First-principles data

| formula | space group | system | theory | remark | result |
|---|---|---|---|---|---|
| PdPtSe3Te3Ti | R3, No. 146 | - | r2SCAN+rVV10 | doubtful: the cell and its end members may not have kept one structure | mixing enthalpy with respect to R3 Ti2PdTe3Se3 and R3 PdPt2Te3Se3 49.14 meV atom⁻¹ |
| Ta2Ru | I4/mmm | - | HSEsol | without LO-TO splitting | highest Γ-point phonon frequency 217 cm-1 |
| GaMnNi | P63/mmc, No. 194 | - | PBEsol | - | formation energy -0.25 eV/atom |
| H6Na3V | R-3, No. 148 | using the Na3CrH6 cell parameters | PBEsol | without LO-TO splitting | highest Γ-point phonon frequency 1659 cm-1 |
| Nb3Ta4W | P4/mmm, No. 123 | - | vdW-DF3-opt2 | - | near-Fermi-level density of states (DOS, window half-width ≈ 0.2 eV) 1.275 states/eV per atom |
| BaSrCu3O5 | Amm2 | -3% biaxial strain in the (001) plane | r2SCAN+rVV10 | - | volume per atom 13.9 Å³/atom |
| Zr2Ir3Cd2 | R-3m | - | HSE06 | - | incompressibility 147 GPa |
| CsIO6Pb | P312, No. 149 | - | r²SCAN | - | formation energy -0.88 eV/atom |